[ωB97M-V/SMD//B3LYP-D4] cleavage of the Al–As bond by HBr in water for the Al(OH)2(H2O)-AsH2 cluster model of AlAs, 3 more waters included explicitly, 1 mol dm⁻³ etchant with its components already associated, proceeds directly with no adduct (remark: this method missed its lab check; includes the metal's uptake of water; the metal may hold too few waters): electronic energy of the reactant complex relative to the separated reactants = -94.5 kJ/mol, electronic energy of the first transition state relative to the separated reactants (H transfer) = -27.2 kJ/mol, electronic energy of the intermediate relative to the separated reactants (with the bond whole and no new group other than water on the metal) = -124.3 kJ/mol, electronic energy of the second transition state relative to the separated reactants (Al-Br forms and Al-As breaks) = -87.7 kJ/mol, electronic energy of the product complex relative to the separated reactants = -127.0 kJ/mol
[ωB97M-V/SMD//B3LYP-D4] H3O⁺-assisted cleavage of the Al–N bond by HF in water for the Al(NH2)2(NH3)-NHAl(NH2)2(NH3) cluster model of AlN, 3 additional explicit water molecules, 1 M preassociated etchant, incoming ligand binds to the metal first (remark: this method missed its lab check; includes the metal's uptake of water; the metal may hold too few waters; forms with a further bridge, which can be much lower, were left out): electronic energy of the reactant complex relative to the separated reactants = -548.6 kJ/mol, electronic energy of the first transition state relative to the separated reactants (Al-F forms) = -505.1 kJ/mol, electronic energy of the intermediate relative to the separated reactants (with the bond whole and a new group other than water on the metal) = -576.4 kJ/mol, electronic energy of the second transition state relative to the separated reactants (Al-N breaks) = -496.4 kJ/mol, electronic energy of the product complex relative to the separated reactants = -605.7 kJ/mol
[ωB97M-V/SMD//B3LYP-D4] aqueous cleavage of the Si-O bond of Si(C(CH3)3)(CH3)2-OSiH3 (a cluster model of a silylated oxide or low-k film) by HF, 3 additional explicit water molecules, 1 M etchant, direct pathway without adduct formation (remark: this method missed its lab check): electronic energy of the reactant complex relative to the separated reactants = -28.0 kJ/mol, electronic energy of the transition state relative to the separated reactants (Si-F forms, Si-O breaks and 4 H transfers) = 58.2 kJ/mol, electronic energy of the product complex relative to the separated reactants = -40.4 kJ/mol
[ωB97M-V/SMD//B3LYP-D4] cleavage of the Si–O bond by H3PO4 in water for the Si(OSiH3)(OH)2-OSiH3 cluster model of SiO2, microsolvated by 4 extra waters, 1 mol/L etchant, associative route (remark: this method missed its lab check): electronic energy of the reactant complex relative to the separated reactants = -53.1 kJ/mol, electronic energy of the first transition state relative to the separated reactants (Si-O forms) = -19.2 kJ/mol, electronic energy of the first intermediate relative to the separated reactants (adduct) = -22.5 kJ/mol, electronic energy of the second transition state relative to the separated reactants (H transfer) = -8.1 kJ/mol, electronic energy of the second intermediate relative to the separated reactants (adduct) = -9.8 kJ/mol, electronic energy of the third transition state relative to the separated reactants (Si-O breaks) = -7.1 kJ/mol
[ωB97M-V/SMD//B3LYP-D4] HF-induced Si–O bond scission in Si(CH3)F2–OSiH3 (low-k OSG cluster model) in water, microsolvated by 3 extra waters, 1 mol/L etchant, associative route (remark: this method missed its lab check): electronic energy of the reactant complex relative to the separated reactants = -18.5 kJ/mol, electronic energy of the first transition state relative to the separated reactants (Si-F forms and 2 H transfers) = -5.9 kJ/mol, electronic energy of the first intermediate relative to the separated reactants (adduct) = -20.5 kJ/mol, electronic energy of the second transition state relative to the separated reactants (H transfer) = -4.1 kJ/mol, electronic energy of the second intermediate relative to the separated reactants (adduct) = -11.8 kJ/mol, electronic energy of the third transition state relative to the separated reactants (Si-O breaks) = -10.6 kJ/mol
[ωB97M-V/SMD//B3LYP-D4] splitting of the germanium–hydrogen bond of Ge(GeH3)(SiH3)2–H (a cluster mimicking SiGe) by the HF2⁻ anion in water, 3 additional explicit water molecules, 1 M etchant, direct pathway without adduct formation (remark: this method missed its lab check): electronic energy of the reactant complex relative to the separated reactants = -25.3 kJ/mol, electronic energy of the transition state relative to the separated reactants (Ge-F forms, Ge-H breaks and H transfer) = 83.2 kJ/mol, electronic energy of the product complex relative to the separated reactants = -14.7 kJ/mol
[ωB97M-V/SMD//B3LYP-D4] the aqueous cleavage of the Ge-O bond of Ge(OGeH3)2(OH)-OGeH3 (a cluster model of GeO2) by HF2⁻, 3 further explicit waters, etchant at 1 mol/L, associative path (remark: this method missed its lab check): electronic energy of the reactant complex relative to the separated reactants = -55.0 kJ/mol, electronic energy of the first transition state relative to the separated reactants (Ge-F forms) = -35.2 kJ/mol, electronic energy of the first intermediate relative to the separated reactants (adduct) = -61.2 kJ/mol, electronic energy of the second intermediate relative to the separated reactants (adduct) = -65.8 kJ/mol, electronic energy of the product complex relative to the separated reactants = -84.2 kJ/mol
[ωB97M-V/SMD//B3LYP-D4] cleavage of the Ge–Ge bond in the Ge cluster model Ge(OH)F2-GeH3 by aqueous OH⁻, microsolvated by 3 extra waters, 1 mol/L etchant, associative route (remark: this method missed its lab check): electronic energy of the reactant complex relative to the separated reactants = -78.4 kJ/mol, electronic energy of the first transition state relative to the separated reactants (Ge-O forms and 2 H transfers) = -54.9 kJ/mol, electronic energy of the first intermediate relative to the separated reactants (adduct) = -127.3 kJ/mol, electronic energy of the second transition state relative to the separated reactants (Ge-Ge breaks) = 10.3 kJ/mol, electronic energy of the second intermediate relative to the separated reactants (with the bond broken and a new group on the center) = 10.8 kJ/mol, electronic energy of the third transition state relative to the separated reactants (H transfer) = 24.5 kJ/mol
[ωB97M-V/SMD//B3LYP-D4] the aqueous oxidation of the Si-H bond of Si(OH)3-H by peracetic acid with HF, 3 further explicit waters, etchant at 1 mol/L, its parts already together, multistep oxidation (remark: this method missed its lab check): electronic energy of the reactant complex relative to the separated reactants = -41.7 kJ/mol, electronic energy of the first transition state relative to the separated reactants (Si-O forms and 2 H transfers) = 11.1 kJ/mol, electronic energy of the intermediate relative to the separated reactants (adduct) = -3.3 kJ/mol, electronic energy of the second transition state relative to the separated reactants (H-O forms, Si-H breaks and O-O breaks) = 40.2 kJ/mol, electronic energy of the product complex relative to the separated reactants = -520.3 kJ/mol
[ωB97M-V/SMD//B3LYP-D4] the aqueous cleavage of the Si-Si bond of Si(OH)F-Si on an edge of a ten-atom cage cut from silicon and capped with H, as on a (100) face (a cluster model of silicon) by NH2O⁻, 3 further explicit waters, etchant at 1 mol/L, associative path (remark: this method missed its lab check): electronic energy of the reactant complex relative to the separated reactants = -100.8 kJ/mol, electronic energy of the first transition state relative to the separated reactants (Si-O forms and H transfer) = -72.0 kJ/mol, electronic energy of the first intermediate relative to the separated reactants (adduct) = -117.6 kJ/mol, electronic energy of the second transition state relative to the separated reactants (Si-Si breaks) = -91.8 kJ/mol, electronic energy of the second intermediate relative to the separated reactants (with the bond broken and a new group on the center) = -100.3 kJ/mol, electronic energy of the third transition state relative to the separated reactants (H transfer) = -80.2 kJ/mol
[ωB97M-V/SMD//B3LYP-D4] breaking of the Si-O bond in a cluster model of SiO2, Si(OSiH3)(OH)2-OSiH3, on reaction with HF2⁻ in the aqueous phase, without additional explicit water molecules, etchant 1 mol L⁻¹, associative route (remark: this method missed its lab check; with so few waters the separated reactants lie too high, so the etchant seems too reactive): electronic energy of the reactant complex relative to the separated reactants = -49.1 kJ/mol, electronic energy of the first transition state relative to the separated reactants (Si-F forms) = -27.0 kJ/mol, electronic energy of the intermediate relative to the separated reactants (adduct) = -44.0 kJ/mol, electronic energy of the second transition state relative to the separated reactants (Si-O breaks and H transfer) = -25.6 kJ/mol, electronic energy of the product complex relative to the separated reactants = -45.7 kJ/mol